[PBE+D2] KCuMoN2 [P-4m2]: D(E) averaged from about 0.4 eV below to about 0.4 eV above E_F = 0.567 states/eV per atom
[DFT-r2SCAN] Hf2Ti2NbC4N [Imm2]: D(E) averaged from about 0.4 eV below to about 0.4 eV above E_F = 0.234 states/eV per atom, enthalpy of mixing ΔH_mix from the Imm2 end members Hf2Ti2NbN5 and Hf2Ti2NbC5 = -42.69 meV/atom
[DFT (LDA)] VSn2 [Fddd], Sb at the Sn position (Sb_Sn) (site 2 of 2), 12.5% Sb substitution: D(E) averaged from about 0.4 eV below to about 0.4 eV above E_F = 0.643 states/eV per atom
[PBE+D3(BJ)] ZrTe2 [P-3m1], neutral H at an interstitial site (H_i), simulation box of 27 atoms: D(E) averaged from about 0.4 eV below to about 0.4 eV above E_F = 0.348 states/eV per atom
[DFT-PBEsol] Sn2Si6Ge3C5 [Imm2]: D(E) averaged from about 0.4 eV below to about 0.4 eV above E_F = 0.138 states/eV per atom
[DFT-PBEsol] Ti5NbRu6 [I4/mmm], neutral Ti-on-Ru antisite defect (Ti_Ru) (next to 2 Nb and 6 Ti), simulation box of 24 atoms (remark: doubtful): D(E) averaged from about 0.4 eV below to about 0.4 eV above E_F = 0.468 states/eV per atom
[WC] TaW3Si8 [C2/m]: D(E) averaged from about 0.4 eV below to about 0.4 eV above E_F = 0.208 states/eV per atom
[WC+SOC] NbMo2TiN4 [P2/m]: D(E) averaged from about 0.4 eV below to about 0.4 eV above E_F = 0.335 states/eV per atom
[DFT-PBEsol] ScNi6C2Te2 [Pm]: D(E) averaged from about 0.4 eV below to about 0.4 eV above E_F = 0.558 states/eV per atom
[DFT-r2SCAN] SnPt2Se6 [P-3m1], neutral Se vacancy (V_Se) (site 1 of 3), simulation box of 36 atoms (remark: doubtful: the average over energy may be far from the value at the Fermi level itself, and can even change the other way): D(E) averaged from about 0.4 eV below to about 0.4 eV above E_F = 0.202 states/eV per atom
[DFT-PBE] ordered Hf0.75Ti0.25C [Pmmm], Mo at the Ti position (Mo_Ti), 1 out of 4: D(E) averaged from about 0.4 eV below to about 0.4 eV above E_F = 0.211 states/eV per atom
[DFT-PBE] Hf3InN4 [Pm-3m], Sc at the Hf position (Sc_Hf), 1 out of 24 (remark: doubtful): D(E) averaged from about 0.4 eV below to about 0.4 eV above E_F = 0.328 states/eV per atom
[SCAN] TiNbB4 [P-3m1]: D(E) averaged from about 0.4 eV below to about 0.4 eV above E_F = 0.249 states/eV per atom
[LAK] Ta4HfNbC6 [Cmmm] (remark: doubtful): D(E) averaged from about 0.4 eV below to about 0.4 eV above E_F = 0.284 states/eV per atom
[LAK] TaMoN2 [Pmm2], O substituting for N (next to 2 Mo and 4 Ta), 6.25% O: D(E) averaged from about 0.4 eV below to about 0.4 eV above E_F = 0.396 states/eV per atom
[TPSS] Hf2Zr2C3N [R-3m], Bi at the Hf position (Bi_Hf), 1 out of 8: D(E) averaged from about 0.4 eV below to about 0.4 eV above E_F = 0.138 states/eV per atom
[DFT-r2SCAN] SnSi2CGe2 [P1]: D(E) averaged from about 0.4 eV below to about 0.4 eV above E_F = 0.127 states/eV per atom
[DFT-PBE] VWCo2Si2 [Pmc21], Ni at the Co position (Ni_Co) (12-fold site), 25% Ni substitution: D(E) averaged from about 0.4 eV below to about 0.4 eV above E_F = 0.754 states/eV per atom
[DFT-PBE] Li2AuP [P63/mmc], Cd at the Li position (Cd_Li), 1 out of 16: D(E) averaged from about 0.4 eV below to about 0.4 eV above E_F = 0.136 states/eV per atom
[DFT-PBE] AuAl [P21/m]: D(E) averaged from about 0.4 eV below to about 0.4 eV above E_F = 0.260 states/eV per atom
[DFT-PBEsol] WTiIr2O8 [Immm], neutral O vacancy (next to 2 Ir and 1 W), 24-atom cell: D(E) averaged from about 0.4 eV below to about 0.4 eV above E_F = 0.334 states/eV per atom
[DFT-PBEsol] Cs2TiPCl [P-6m2], Se at the P position (Se_P), 1 out of 7: D(E) averaged from about 0.4 eV below to about 0.4 eV above E_F = 0.577 states/eV per atom, spin polarisation in the vicinity of the Fermi level = 67.53 %, total spin magnetic moment of the cell = 14.21 Bohr magnetons, max. atomic spin moment m_s = 1.206 Bohr magnetons
[vdW-DF-C09] NbSi3C4 [P3m1], neutral Si-on-Nb antisite defect (Si_Nb), simulation box of 32 atoms: D(E) averaged from about 0.4 eV below to about 0.4 eV above E_F = 0.195 states/eV per atom
[DFT-PBEsol] Ba2FeNbO6 [P4/mmm] (remark: not the ground state): D(E) averaged from about 0.4 eV below to about 0.4 eV above E_F = 0.224 states/eV per atom, spin polarisation in the vicinity of the Fermi level = -37.27 %, max. atomic spin moment m_s = 3.123 Bohr magnetons